With PBEsol, we obtain for cubic AlNiMoTa [F-43m, cubic] ([001] axis strained uniaxially by -0.75%) a density of electronic states g(E) within roughly 0.2 eV on either side of the Fermi level of 0.501 states/eV per atom, an avg. Fermi velocity v_F of 2.404 10⁵ m/s, an elastic strain energy of 0.503 meV atom⁻¹ and a σ_uniaxial (tensile > 0) of -1.424 GPa.